Computed values

formula & symmetry & system & theory & average volume per atom [A^3/atom] \\
\hline
yttrium scandium gallium nitride (YSc$_{4}$GaN$_{6}$) & Pmmm & - & GGA-PBEsol & 11.5 \\
francium rubidium hydride (Fr$_{2}$RbH$_{3}$) & I4/mmm & under biaxial strain of -2% in the (100) plane & PET-MAD-S 1.6 (machine-learned potential) & 30.9 \\
Cd4SeTe3 & P-4m2 & - & r2SCAN meta-GGA & 33.6 \\
anti-CdI2-type Ti$_{2}$O & P-3m1 & [1-100] axis strained uniaxially by -1% & OFR2 & 11.9 \\